Simulation summary

[r²SCAN] tetragonal B2Ni2Sc (space group I4/mmm): density = 6.05 g/cc, energy of cohesion = 5.75 eV/atom, N(E_F) = 0.601 per eV per atom
[r²SCAN] tetragonal AgBaO2 (space group P4/mmm): formation energy from the elements = -1.62 eV/atom